Calculated properties

Within r2SCAN meta-GGA, the (0001) Na2LiTaNb2O6 surface in P63/mmc (remark: may be polar) is found to have a γ_surf of 1.13 J/m2. the (11-1) Sr3Bi4O9 surface in Cc was studied in r2SCAN meta-GGA, where its γ_surf equals 0.51 J/m2. The (211) surface of CoNi3H8 in Pm-3m (no spin) was studied in GGA-PBEsol, where its γ_surf equals 0.93 J/m2. Within r2SCAN meta-GGA, the (102) Sc4SnS8 surface in C2/m is found to have a γ_surf of 0.41 J/m2. Within r2SCAN meta-GGA, the (201) LaMnB4 surface in Cmmm is found to have a γ_surf of 1.72 J/m2. the (101) GdBiFe2O6 surface in Pm was studied in r2SCAN meta-GGA (remark: may be polar), where its γ_surf equals 1.05 J/m2. Within r2SCAN meta-GGA, the (01-2) surface of MgAl2Ti3O10 in P-1 is found to have a γ_surf of 1.14 J/m2. Within r2SCAN meta-GGA, the (10-14) surface of IrO3 in R-3c is found to have a γ_surf of 1.04 J/m2. Within r2SCAN meta-GGA, the (010) surface of GaAl2As3 in Imm2 is found to have a γ_surf of 0.78 J/m2. the (001) Rb4Pd2PoSe2S surface in Pmma was studied in r²SCAN+rVV10, where its γ_surf equals 0.43 J/m2. the (0001) SiC surface in P-3m1 was studied in r2SCAN meta-GGA, where its γ_surf equals 3.56 J/m2. In experiments on SiC (phase not stated), the mean surface energy is 2.8 J/m² (ceramic). Within r²SCAN+U, the (121) Cu4WO5 surface in I-4 (remark: may be polar) is found to have a γ_surf of 0.65 J/m2. the (10-11) La2TiNbO3N3 surface in R3 was studied in r2SCAN meta-GGA, where its γ_surf equals 1.63 J/m2. the (121) KVCl6 surface in I-4 was studied in r²SCAN+rVV10, where its γ_surf equals 0.19 J/m2. The (010) surface of Tl2SrTiSe4 in P21212 was studied in r²SCAN+rVV10, where its γ_surf equals 0.36 J/m2. Within r2SCAN meta-GGA, the (10-12) K3BSe3 surface in P63/m is found to have a γ_surf of 0.22 J/m2. Within r2SCAN meta-GGA, the (100) ordered In0.5Al0.5F2 surface in Pmc21 is found to have a γ_surf of 0.13 J/m2. the (101) gamma-SeO2 surface in Pmc21 was studied in r²SCAN+rVV10 (remark: perhaps lowered by a distortion), where its γ_surf equals 0.63 J/m2. the (101) CsScHf7O16 surface in P1 was studied in r2SCAN meta-GGA, where its γ_surf equals 0.98 J/m2. Within r2SCAN meta-GGA, the (10-12) Lu5Zr2TiN8 surface in P-3m1 is found to have a γ_surf of 1.84 J/m2. The (20-23) surface of KF in P63/mmc was studied in r2SCAN meta-GGA, where its γ_surf equals 0.37 J/m2. The (001) surface of CaPd3O6 in Cmmm was studied in r2SCAN meta-GGA (remark: may be polar), where its γ_surf equals 1.47 J/m2. Within r²SCAN+rVV10, the (013) surface of TlGaAlI3 in P21/m is found to have a γ_surf of 0.21 J/m2. the (10-12) Mg4VO5 surface in P63/mmc was studied in r²SCAN+U (remark: may be polar), where its γ_surf equals 2.96 J/m2.